[HSE06 ΔSCF on r2SCAN geometries] amorphous gallium-zinc oxide (1:1 Ga:Zn), O atom (neighbours Ga at 1.99 Å (which has 5 O), Zn at 2.00 Å (6 O), Zn at 2.04 Å (4 O), Ga at 2.05 Å (5 O)), pristine structure from quench run 4 (remark: not checked against measurements; a learned potential made the glass): O 1s binding energy relative to the average for oxygen in the defect-free film = -1.07 eV
[r2SCAN+rVV10] wz-GaN:Ca,Hf with 8.33% Ca and 8.33% Hf as percentages of all cation sites, (0001) film, -2% biaxial strain, one Ga40Ca4Hf4N48 SQS: mean Bader net atomic charge on calcium = 1.45 e
[harmonic transition-state theory on rev-vdW-DF2] NH3* → NH2* + H* on acac-precovered Ir(211) (1.6 acac/nm²), 1.82 nm² cell, acac: acetylacetonate (remark: this method missed its lab check on clean surfaces' barriers; the layer has a lower arrangement that the search missed; counts from the reactant's rearranged layer; the search may have missed a lower arrangement of the layer; any barrier to entering the layer is left out): log10 of the reactive sticking probability at 300 °C, assuming no blocking by the layer = -0.1
[r²SCAN] rutile tin dioxide, nitrogen-on-oxygen substitution (N_{O}), net spin moment: 2 μB for charge +3, 1 μB for charge +2 (remark: it has rearranged away from the named sites; one charge is never the lowest (negative U); one charge would lose its carrier to a band; this method missed its lab check): (3+/2+) CTL above the VBM = -0.13 eV, (3+/2+) CTL below the CBM = 1.90 eV